compound	space group	functional	total magnetic moment per atom [Bohr magnetons per atom]
Na1 O5 P1 Tc1	#33	r²SCAN	0.00
Ga3 Sc5 Y1	#182	GGA-PBE	0.00
Cl4 Cs2 I1 Tl1	#123	r²SCAN	0.00
Cu2 Ni3 O5	#15	r²SCAN	0.00
Na1 Se1	#194	HSE	0.00
F1 Ge1 Na2 O5 Ta1	#7	r²SCAN	0.00
AuSn2P2	R-3m	r²SCAN	0.00
Br2 Cl3 Re3 S2	#12	GGA-PBE	0.00